Computed values

reaction H$_2$* → 2 H* on Al-terminated Al$_3$Ti(110) precovered with 17.1 Al per nm², 1.4 nm² cell | rev-vdW-DF2 (remark: DFT didn't follow the whole path) | H-H distance in the transition state (breaking bond) 1.32 Å | magnitude of the transition state's imaginary frequency (rigid slab) 1084 cm-1 | net Bader charge on the adsorbate in the transition state -0.97 e | zero-point correction to the forward barrier -0.08 eV